NaHf3S6 (sodium hafnium sulfide) [C2/m] was studied in r²SCAN+rVV10, where its total magnetic moment per atom equals 0.00 Bohr magnetons per atom.

Ba4ZrN4 [P-1] was studied in r2SCAN, where its total magnetic moment per atom equals 0.00 Bohr magnetons per atom.

the Ba-Au-Bi compound BaAu3Bi3 [P6_3/m] was studied in r2SCAN, where its total magnetic moment per atom equals 0.00 Bohr magnetons per atom.

Hf5Te4 (hafnium telluride) [I4/m] was studied in r2SCAN, where its total magnetic moment per atom equals 0.00 Bohr magnetons per atom.

AgTiF6 (silver titanium fluoride) [P-1] was studied in r²SCAN+U, where its total magnetic moment per atom equals 0.00 Bohr magnetons per atom.

Within r²SCAN+U, KBaCd2V3O11 [P2_1/c] is found to have a total magnetic moment per atom of 0.00 Bohr magnetons per atom.

Within r²SCAN+rVV10, La4GeTe3 [Cmmm] is found to have a total magnetic moment per atom of 0.00 Bohr magnetons per atom.

Within optB86b-vdW, Tb2CI2 [P-3m1] (remark: 4f moments left out) is found to have a total magnetic moment per atom of 0.00 Bohr magnetons per atom.